Calculated properties

KCu4As2 in R-3m, Sn substituting for As, 1 in 8
functional: DFT (LDA)
remark: doubtful: it includes the strain energy of another functional's geometry
substitution energy: 0.66 eV